DFT results

With r2SCAN+U, we obtain for CrO$_3$Ti (P$\bar{1}$) an E$_{form}$ of -2.8 eV per atom. With DFT (r2SCAN), we obtain for monoclinic FeCoGe₂ (C2/m) an E$_{form}$ of 0.0 eV per atom. Calculations on Mg$_3$Rh$_2$Sb$_4$ (R3) with r2SCAN+rVV10 yield an E$_{form}$ of -0.4 eV per atom. With DFT (PBEsol), we obtain for BeFe$_2$ (Cmcm) an E$_{form}$ of -0.1 eV per atom. Calculations on Nb$_2$Rb$_3$S$_{11}$ (P2$_1$/c) with HSEsol yield an E$_{form}$ of -1.0 eV per atom. With DFT (r2SCAN), we obtain for GaGeO$_3$ (P$\bar{3}$1m) an E$_{form}$ of -1.8 eV per atom. With DFT (r2SCAN), we obtain for LaO$_6$Pd$_2$V (P4$_2$/nbc) an E$_{form}$ of -2.0 eV per atom. With DFT (r2SCAN), we obtain for Ba$_2$LaO$_6$Ta (P2$_1$/c) an E$_{form}$ of -3.4 eV per atom. Calculations on AlMo3N5 (P21) with DFT (r2SCAN) yield an E$_{form}$ of -0.8 eV per atom. With r2SCAN+rVV10, we obtain for As$_2$Li$_2$Mg (P31m) an E$_{form}$ of -0.6 eV per atom. Calculations on Cr$_4$FeNaS$_8$ (Cm) with DFT (r2SCAN) yield an E$_{form}$ of -1.0 eV per atom. With DFT (r2SCAN), we obtain for BGa (Fmmm) an E$_{form}$ of 0.3 eV per atom. Calculations on MnInO(AsO4) (P-1) with r2SCAN+U+rVV10 yield an E$_{form}$ of -1.8 eV per atom. With DFT (r2SCAN), we obtain for AlC$_2$Sr (C2/m) an E$_{form}$ of -0.1 eV per atom. Calculations on K$_3$SbSe$_4$ (potassium tetraselenoantimonate) (R3c) with r2SCAN+rVV10 yield an E$_{form}$ of -1.0 eV per atom. With DFT (r2SCAN), we obtain for Cr$_4$LuSi$_2$ (Pnnm) an E$_{form}$ of -0.3 eV per atom.